Ta<sub>2</sub>AlC MAX phase (P6<sub>3</sub>/mmc), (10-10)-oriented surface, 10.6 Å film
functional: PBEsol
WF: 4.22 eV